DFT results

Task: estimate the DFT-HSE06 result for the Si vacancy complexed with a substitutional O impurity at the C site in 4H-silicon carbide (4H polytype, charge -1, spin 1/2, on the hexagonal site of C and the quasi-cubic site of Si, about C1 symmetry, nucleus: C with 3 Si at 1.83 to 1.84 Å, with the most spin).
Answer: carbon-13 contact hyperfine coupling 121 MHz, anisotropic ¹³C HFC A_aniso (A∥ = A_iso + 2A_aniso) 58.7 MHz, atomic spin population (Voronoi partitioning) 0.682 electrons, s-orbital spin population in the atom's PAW sphere 0.028 electrons and l = 1 component of the spin population in the atom's PAW sphere 0.334 electrons